Computed values

HSE06 on r2SCAN geometries predicts that Al_Si substitutional defect at a 30° Shockley partial with Si core in SiC in No. 216 (Burgers vector 1/6⟨112⟩, line along ⟨110⟩, glide plane (111), core structure: glide set, with its core atoms paired along the line, one defect per 12.3 Å of line) (remark: the same calculation in r2SCAN missed its lab check in Si) has a binding energy to the dislocation (positive = attractive) for a mid-gap Fermi level, charge state +1 at the core and -1 in the bulk of 1.00 eV and a defect–dislocation interaction energy at defect charge q = -1, with attraction counted as positive of 0.44 eV. r2SCAN predicts that Al substituting for Si at an undissociated screw dislocation in Si in No. 227 (Burgers vector 1/2⟨110⟩, line along ⟨110⟩, core structure: glide set, reconstructed with a double period, one defect per 15.4 Å of line) (remark: this method missed its lab check) has a dislocation binding energy for a Fermi level 0.21 eV above the valence band maximum, positive if attractive of 0.36 eV and a dislocation binding energy for a Fermi level 0.57 eV above the valence band maximum, positive if attractive of 0.36 eV. r2SCAN gives arsenic on the nitrogen site at the undissociated basal-plane screw dislocation in GaN in No. 186 (Burgers vector 1/3⟨11-20⟩, line along ⟨11-20⟩, core structure: shuffle set, in the middle of a six-membered ring, one defect per 12.7 Å of line) (remark: this method missed its lab check in Si) a defect–dislocation interaction energy at defect charge q = 0, with attraction counted as positive of 1.28 eV and a defect–dislocation interaction energy at defect charge q = +1, with attraction counted as positive of 1.87 eV. PBEsol predicts that Au solute substituting for Ta at the edge dislocation with Burgers vector 1/2⟨111⟩ in Ta in No. 229 (b = 1/2⟨111⟩, line direction ⟨112⟩, slip plane (110), defect spacing of 8.0 Å along the line) (remark: the same calculation in r2SCAN missed its lab check) has a defect–dislocation interaction energy, with attraction counted as positive of 0.13 eV. dielectric-dependent r2SCAN hybrid on r2SCAN geometries predicts that Ge_Ga at the Ga core of the perfect 60° dislocation in GaAs in No. 216 (Burgers vector 1/2⟨110⟩, line along ⟨110⟩, glide plane (111), core structure: glide set, with a 5/7 ring and a single period, one defect per 16.0 Å of line) (remark: the same calculation in r2SCAN missed its lab check in Si; includes the potential of a charged line, which depends on the cell) has a binding energy to the dislocation (positive = attractive) for a mid-gap Fermi level, charge state -1 at the core and +1 in the bulk of 0.71 eV. HSE06 on r2SCAN geometries gives B_Ga substitutional defect at a 90° Shockley partial with Ga core in GaSb in No. 216 (Burgers vector 1/6⟨112⟩, line along ⟨110⟩, glide plane (111), core structure: glide set, with the double-period reconstruction, one defect per 17.3 Å of line) (remark: the same calculation in r2SCAN missed its lab check in Si; an electronic state is unsure) a defect–dislocation interaction energy at defect charge q = 0, with attraction counted as positive of 0.46 eV. HSE06 on r2SCAN geometries gives In_Ga substitutional defect at a 90° Shockley partial with Ga core in GaP in No. 216 (Burgers vector 1/6⟨112⟩, line along ⟨110⟩, glide plane (111), core structure: glide set, with the double-period reconstruction, one defect per 15.4 Å of line) (remark: the same calculation in r2SCAN missed its lab check in Si) a defect–dislocation interaction energy at defect charge q = 0, with attraction counted as positive of 0.30 eV.